[rev-vdW-DF2] Ga in place of one Si atom 1.4 Å below the Si-terminated MnP-type RhSi(011) surface, axes b < a < c: height of Ga relative to the top atomic plane of the clean surface = -1.40 Å, distance of Ga from the ideal lattice position = 0.05 Å, Ga–Rh nearest-neighbour distance = 2.45 Å, Ga–Si nearest-neighbour distance = 2.56 Å, Bader effective charge of Ga = 0.47 e, largest shift in a host atom's position = 0.12 Å